crystal	space group	functional	result
C2H8N4O4S2	P-1	r2SCAN+rVV10	valence-band separation Ev1 − Ev2 0.24 eV
TaMnPt6	P4/mmm	DFT-r2SCAN	site-resolved magnetic moment (Ta) 0.03 μB; site-resolved magnetic moment (Mn) 4.25 μB